Computed values

## LiFeZrSnO6 [R3]
rigid-ion Morse (force field) results
remark: not the ground state
elastic-constant Debye temperature TD: 550.5 K

## CaMg3H4N4 [P2]
SOGGA results
elastic-constant Debye temperature TD: 526.7 K

## RuPtAl2 [P4/mmm]
DFT (PBEsol) results
elastic-constant Debye temperature TD: 460.2 K

## SrZnC2O6 [R-3]
DFT (PBEsol) results
elastic-constant Debye temperature TD: 417.4 K

## CdCuAg4 [C2/m]
hybrid DFT (HSE06) results
elastic-constant Debye temperature TD: 201.1 K

## FrCs3I4 [Cmmm]
DFT (PBEsol) results
elastic-constant Debye temperature TD: 88.99 K

## HgSb2S4 [C2/m]
DFT (PBEsol) results
elastic-constant Debye temperature TD: 176.1 K

## CuAl3As2Se2 [P-4m2]
DFT (PBEsol) results
elastic-constant Debye temperature TD: 331.8 K